| formula | symmetry | system | method | remark | surface energy [J/m^2] |
|---|---|---|---|---|---|
| NOF<sub>3</sub> (trifluoramine oxide) | Cc, No. 9 | (100) surface plane | r2SCAN+rVV10 | - | 0.09 |
| Ti<sub>4</sub>C<sub>2</sub>N (010) | Cmmm, No. 65 | - | DFT (r2SCAN) | - | 2.10 |
| BaHgSnP<sub>2</sub> (110) | Cc, No. 9 | - | DFT (r2SCAN) | may be polar | 0.58 |
| Cs<sub>6</sub>Ta<sub>5</sub>ReOCl<sub>4</sub>F<sub>30</sub> (100) | P1, No. 1 | - | r2SCAN+rVV10 | - | 0.20 |
| SiB<sub>2</sub>C<sub>4</sub>SOClF<sub>27</sub> (01-1) | P1, No. 1 | - | r2SCAN+D4 | - | 0.06 |
| NaPd3Ge2 | P6/mmm | (11-21) surface | DFT (r2SCAN) | - | 0.93 |
| Sc<sub>4</sub>AlP<sub>5</sub> (310) | I4/m, No. 87 | - | DFT (r2SCAN) | - | 0.72 |
| CaMn4O5 | I4/m | (310) surface | r2SCAN+U | - | 0.79 |
| Y<sub>6</sub>Al<sub>2</sub>BC (311) | Fm-3m, No. 225 | - | DFT (r2SCAN) | - | 1.29 |
| Mo<sub>3</sub>C<sub>2</sub> (10-1) | C2/m, No. 12 | - | DFT (r2SCAN) | - | 1.75 |
| ZnGa4Sb4Te | P1 | (2-12) surface | r2SCAN+rVV10 | - | 0.63 |
| RbRaYWO6 | F-43m | (110) surface | DFT (r2SCAN) | - | 1.19 |
| CsTaF<sub>6</sub> (cesium hexafluorotantalate) | R-3, No. 148 | (10-10) surface plane | DFT (r2SCAN) | - | 0.13 |
| ZnBe<sub>2</sub>O<sub>3</sub> (132) | Imm2, No. 44 | - | DFT (r2SCAN) | - | 1.34 |
| LiY<sub>2</sub>Mg<sub>2</sub>AlB<sub>12</sub> (101) | Pnma, No. 62 | - | DFT (r2SCAN) | - | 2.08 |
| HfO<sub>2</sub> (hafnia) | Pnma, No. 62 | (100) surface plane | DFT (r2SCAN) | - | 1.09 |